A Ga atom (neighbours O at 1.80, 1.81 and 1.86 Å; H at 1.67 Å; nearest metal Zn at 3.05 Å; 1.67 Å from the defect) at an O vacancy holding two H (charge +2; as one H on metal and a hydroxyl; the missing O was bonded to 2 In, 1 Ga and 1 Zn; nearest metals Ga at 1.9 Å, Zn at 2.1 Å, In at 2.3 Å, In at 2.5 Å and Zn at 3.3 Å) in non-crystalline InGaZnO4 formed by cooling at 3 kelvin per picosecond was studied in LAK ΔSCF on r2SCAN geometries (remark: not checked against measurements; a learned potential made the glass; without the cell's charged background, about 0.2 eV higher per unit of positive charge), where its Ga 2p core-level binding energy shift relative to the Ga average in the defect-free film equals 0.44 eV.